Calculated properties

Calculations on K2CuSnCl5 (Cmc21) with r2SCAN+rVV10 yield a mean Bader basin volume (K) of 20.2 Å³, a mean Bader basin volume (Cu) of 15.9 Å³, a mean Bader basin volume (Sn) of 22.5 Å³ and a mean Bader basin volume (Cl) of 30.1 Å³.
With r2SCAN+rVV10, we obtain for CsLaZn2Br8 (R-3) a mean Bader basin volume (Cs) of 39.7 Å³, a mean Bader basin volume (La) of 21.9 Å³, a mean Bader basin volume (Zn) of 13.8 Å³ and a mean Bader basin volume (Br) of 38.4 Å³.
Calculations on Pd4Cu3As (I4/mmm) with DFT (r2SCAN) yield a mean Bader basin volume (Pd) of 15.4 Å³, a mean Bader basin volume (Cu) of 11.1 Å³ and a mean Bader basin volume (As) of 14.4 Å³.
Calculations on Rh6In2N (Fm-3m) with DFT (r2SCAN) yield a mean Bader basin volume (Rh) of 15.4 Å³, a mean Bader basin volume (In) of 14.1 Å³ and a mean Bader basin volume (N) of 7.0 Å³.